{"compound": "bare amorphous InGaZnO4 substrate", "system": "C atom (in C2H6Al; bonded to 3 H and Al) of reacted AlMe3 (split into C2H6Al (on O and Zn) and CH3 (on In)), coverage 0.86 per nm²", "method": "PBEsol ΔSCF on r2SCAN+rVV10 geometries", "remark": "not checked against measurements; one small patch, and a learned potential made the glass; other products may be lower", "C 1s core-level shift (CLS) referenced to C coordinated by 3 H and Al in the free AlMe3 molecule [eV]": -0.44}
{"compound": "P substituting for Si at the Σ5 (310)[001] symmetric tilt grain boundary in fluorite CoSi2", "system": "one solute atom per 0.89 nm²", "method": "RPBE", "remark": "not checked against measurements; the host has moments that may be an artifact; the fracture surfaces are metastable", "ΔW_sep per solute atom (Rice-Wang), solute at the most stable site of either fracture surface, negative for embrittlement [eV]": -0.55}
{"compound": "a-In–Ga–Zn–O with cation ratio In:Ga:Zn = 1:1:2", "system": "Zn atom (bonded to 3 O; to 4 O without the defect; 1.66 Å from the defect) at an O vacancy (charge 0; the missing O was bonded to 2 In and 2 Zn; nearest metals Zn at 1.7 Å, In at 1.7 Å, In at 2.3 Å, Zn at 3.0 Å and Ga at 3.5 Å)", "method": "r²SCAN", "remark": "not checked against measurements; a learned potential made the glass; the structure isn't a minimum in HSE06; with the core hole its sign may differ", "initial-state ΔBE(Zn 1s) vs. the Zn mean in the defect-free film [eV]": 0.21, "defect-induced initial-state shift in the Zn 1s binding energy of the same atom [eV]": 0.81}
{"compound": "the (11-21) twin boundary in WC-type WC", "method": "r²SCAN", "remark": "not checked against measurements", "work of separation from the relaxed surface energies of the pristine crystal [J m-2]": 6.26, "work of cohesion of the perfect crystal across the grain-boundary planes [J m-2]": 9.06}
{"compound": "third intermediate in the aqueous cleavage of the Zr-O bond of Zr(OH)3-OSi(OH)3 (a cluster model of a silicate of Zr) by HF2⁻", "system": "3 further explicit waters, etchant at 1 mol/L, a path on which the metal first binds the new group; at this point: with the bond whole and a new group other than water on the metal", "method": "ωB97M-V/SMD//B3LYP-D4", "WBI(Zr–O_leaving)": 0.27, "intrinsic atomic orbital (IAO) charge on the Zr center [e]": 1.75, "IAO charge q(O) of the leaving atom [e]": -0.87}
{"compound": "In in place of one Si atom 0.6 Å below the Si-terminated C54-TiSi2(111) surface", "system": "axes a < b < c", "method": "rev-vdW-DF2", "remark": "the clean surface is partly reconstructed", "height of In relative to the top atomic plane of the clean surface [Å]": 0.06, "Δr(In) relative to the lattice site [Å]": 0.69, "In–Si NN distance [Å]": 2.65, "In–Ti NN distance [Å]": 2.69, "Bader effective charge of In [e]": -0.14, "maximum relaxation distance of any host atom [Å]": 0.24}
{"compound": "gas-phase reaction WCl(OiPr)5 → WCl(OiPr)4 + OiPr", "method": "a collision-limit estimate on PBE0-D3(BJ)", "remark": "not checked against measurements", "log₁₀ of the upper-bound high-pressure-limit rate coefficient in s⁻¹ at 200 °C": -13.2, "log₁₀ of the upper-bound high-pressure-limit rate coefficient in s⁻¹ at 300 °C": -7.2, "log₁₀ of the upper-bound high-pressure-limit rate coefficient in s⁻¹ at 400 °C": -3.0}
{"compound": "an extra Co atom in amorphous HfSiO4", "system": "charge +2, mean over cells", "method": "DD-PBE0 on r2SCAN geometries", "remark": "not checked against measurements; a learned potential made the glass", "barrier to diffuse 10 Å from its lowest-energy site [eV]": 1.78}
{"compound": "dissociation of adsorbed CH2NCH into adsorbed CH2NC and H on Ni/Si-terminated NiSi(010) (b < a < c setting)", "method": "harmonic transition-state theory on r2SCAN+rVV10//rev-vdW-DF2", "remark": "the same calculation in rev-vdW-DF2 missed its lab check on barriers", "log₁₀ of the forward rate constant kf (s⁻¹) at 200 °C": 1.6, "log₁₀ of the forward rate constant kf (s⁻¹) at 300 °C": 3.7, "log₁₀ of the forward rate constant kf (s⁻¹) at 400 °C": 5.1, "300 °C reverse rate constant per site at unit coverages, log10(k/s⁻¹)": 5.5}
{"compound": "gas-phase reaction As(NHtBu)3 → As(NH2)(NHtBu)2 + Me2C=CH2", "method": "transition-state theory on ωB97M-V//PBE0-D3(BJ)", "remark": "not checked against measurements", "common logarithm of the unimolecular rate coefficient in the high-pressure limit (s⁻¹), 200 °C": -17.5, "common logarithm of the unimolecular rate coefficient in the high-pressure limit (s⁻¹), 300 °C": -12.1, "common logarithm of the unimolecular rate coefficient in the high-pressure limit (s⁻¹), 400 °C": -8.2}
{"compound": "single Ru atom adsorbed on Ir(100)", "method": "transition-state theory on RPBE with r2SCAN+rVV10's prefactor", "remark": "the same calculation in r2SCAN+rVV10 missed its lab check on barriers; the prefactor is assumed, and may be tenfold off", "exchange rate per path with a surface atom at 25 °C [s⁻¹]": 0.94, "exchange rate per path with a surface atom at 100 °C [s⁻¹]": 310, "exchange rate per path with a surface atom at 250 °C [s⁻¹]": 220000, "exchange rate per path with a surface atom at 400 °C [s⁻¹]": 8.7e+06}
{"compound": "dissociation of adsorbed Al(C2H5) into Al* and C2H5* on Al/Ni-terminated NiAl(110)", "method": "r2SCAN+rVV10//rev-vdW-DF2", "remark": "this method puts whole depositions too far uphill", "reaction energy with each species adsorbed separately [eV]": 1.50}
{"compound": "Si–In pair (neutral atoms, isolated)", "system": "lowest electronic state found, head-on collision, by centre-of-mass energy", "method": "scalar-relativistic Hartree-Fock", "remark": "not checked against measurements", "internuclear separation at closest approach for E = 1000 eV [Å]": 0.545, "internuclear separation at closest approach for E = 3000 eV [Å]": 0.3695}
{"compound": "diamond cubic Si", "space_group": "Fd-3m", "system": "Sn on Si's site next to interstitial Fe, charge +1, spin 3/2, about C2v symmetry", "method": "PBEsol on HSE06 geometries", "N↑ − N↓ summed over all Fe atoms [electrons]": 2.14, "N↑ − N↓ summed over all Si atoms [electrons]": 0.81, "N↑ − N↓ summed over all Sn atoms [electrons]": 0.05}
{"compound": "a-Si3N4 surface bearing 4.3 NH2 groups and 4.3 NH groups per nm²", "system": "reaction Mo(CO)6 → MoC6O6(NH2)* (in which the surface's Si-N bond parts, with what it took from the surface in brackets) at a full inhibitor layer of CF3COOH (bound by CF3COOH + NH2* → C2O2F3* + NH3; 3.4 per nm²), 1.16 nm² cell", "method": "r2SCAN+rVV10", "remark": "one patch of a glass that a learned potential made; the slab has a lower form", "d(O–Si) of the reacting pair at the TS [Å]": 2.19, "d(C–N) of the reacting pair at the TS [Å]": 1.49, "d(Si–N) of the reacting pair at the TS [Å]": 1.92}
{"compound": "amorphous In-Zn oxide (In:Zn = 5:1)", "system": "In atom (neighbours O at 2.13, 2.19, 2.20, 2.23 and 2.32 Å; nearest metal In at 3.06 Å; 1.85 Å from the defect) with the most spin in its sphere at an O vacancy (charge +1; the missing O was bonded to 3 In; nearest metals In at 1.9 Å, In at 2.0 Å, In at 2.1 Å, In at 3.5 Å and In at 3.8 Å)", "method": "r²SCAN", "remark": "a learned potential made the glass; it may ionize in a larger cell; this form is never the stable one in HSE06", "integrated s spin density within the atom's PAW sphere [electrons]": 0.043, "p contribution to the atom's net spin in its projector augmented-wave (PAW) sphere [electrons]": 0.030, "d-projected spin population within the atomic PAW sphere [electrons]": 0.007}